DFT results

At the GGA-PBEsol level, the (100) facet of Ni₃V₂ [#63] (12.6 Å film) shows a vacuum work function of 4.9 eV.
According to HSE, the (100) facet of Pb₂SeTe [#31] (11.1 Å film) has a mean NN distance of 2.913 Å, a z_max − z_min of the slab's atomic positions of 9.153 Å and a separation of the closest pair of atoms of 2.713 Å.